AlScGa4In2Se12 (P1, triclinic), (010) biaxial strain, ε = +1.5%; DFT-PBEsol; longest Ga–X distance (X = first-shell neighbor) 2.738 Å; out-of-plane strain normal to (010) -2.145 %
Al3GaIn2As6 (Cm, monoclinic), (010) biaxial strain, ε = -1%; DFT-PBE; longest Ga–X distance (X = first-shell neighbor) 2.508 Å; out-of-plane strain normal to (010) 0.620 %
Ga3As2Sb (Cm, monoclinic), ε_[001] = -1.6%, uniaxial; DFT-PBE; longest Ga–X distance (X = first-shell neighbor) 2.645 Å; average lateral strain 0.391 %
GaInCu2O4 (C2/m, monoclinic), ε_[001] = -1%, uniaxial; DFT-r2SCAN; longest Ga–X distance (X = first-shell neighbor) 2.038 Å; average lateral strain 0.259 %
AlGaScY2N5 (Cm, monoclinic), ε_[100] = -0.75%, uniaxial; DFT-PBEsol; longest Ga–X distance (X = first-shell neighbor) 2.203 Å; average lateral strain 0.187 %
AlGa3As4 (Cm, monoclinic), (010) biaxial strain, ε = -4.5%; DFT (LDA); longest Ga–X distance (X = first-shell neighbor) 2.423 Å; out-of-plane strain normal to (010) 3.763 %
Ga6SeS5 (Cm, monoclinic), (100) biaxial strain, ε = +3%; PBE+D3(BJ); longest Ga–X distance (X = first-shell neighbor) 2.474 Å; out-of-plane strain normal to (100) -2.253 %
Ga2SiO5 (Pnma, orthorhombic), (010) biaxial strain, ε = -1%; DFT-PBE; longest Ga–X distance (X = first-shell neighbor) 2.059 Å; out-of-plane strain normal to (010) 0.601 %